Calculated properties

With r²SCAN, we obtain for neutral Au on the Y site in Ga<sub>4</sub>Au<sub>3</sub>PdY<sub>2</sub> (P-4m2, #115) (30-atom cell, chemical potentials of the pure elements) a formation energy of 3.48 eV. With r²SCAN+D3(BJ), we obtain for Ga<sub>2</sub>In<sub>2</sub>P<sub>3</sub>As (Cm, #8) an average volume per atom of 23.3 Å3/atom. Calculations on a neutral missing Y atom in Mo<sub>2</sub>YSi<sub>2</sub>C (P4/mmm, #123) (supercell of 48 atoms) with SOGGA yield a density of states within about 0.4 eV of the Fermi energy of 0.526 states/eV per atom. With HSE, we obtain for PdNiPt<sub>8</sub>La<sub>2</sub> (P-6m2, #187) an enthalpy of formation of -0.80 eV per atom. With rev-vdW-DF2, we obtain for H<sub>2</sub>HgNCl (Pmma, #51) a polycrystalline shear modulus in the Voigt-Reuss-Hill approximation of 10.63 GPa, a modulus of elasticity (Hill average) of 28.99 GPa and a Hill-averaged Poisson ratio of 0.363. With r²SCAN, we obtain for O substituting for C (site 2 of 8) in TaNbC2 (R3m) (12.5% O) a density of states within about 0.4 eV of the Fermi energy of 0.346 states/eV per atom. With HSE, we obtain for a Hg dopant on an Al site (next to 5 Al, 4 Co and 1 Sc) in Al<sub>8</sub>Co<sub>4</sub>Sc (Immm, #71) (1 in every 16 substituted) a density of states within about 0.4 eV of the Fermi energy of 0.379 states/eV per atom. With MACE-MPA-0 (machine-learned potential), we obtain for Bi4O4TeS (Cmmm) an enthalpy of formation of -1.04 eV per atom. With GGA-PBEsol, we obtain for CuBa<sub>2</sub>Si<sub>3</sub> (Fmmm, #69) an average volume per atom of 24.3 Å3/atom. Calculations on neutral H in an interstitial position in Hf<sub>2</sub>Se<sub>3</sub> (R-3, #148) (supercell of 30 atoms) with GGA-PBEsol yield a density of states within about 0.4 eV of the Fermi energy of 0.392 states/eV per atom. Calculations on neutral Th on the K site (4-fold site) in ThK<sub>4</sub>O<sub>4</sub> (C2/m, #12) (supercell of 27 atoms) with r²SCAN yield a maximum spin magnetic moment on a single atom of 0.020 μB. With GGA-PBEsol, we obtain for the (001) face of SnCdGe<sub>2</sub>O<sub>6</sub> (C2/c, #15) (10.5 Å thick film) an E<sub>vac</sub> − E<sub>CBM</sub> of 4.05 eV.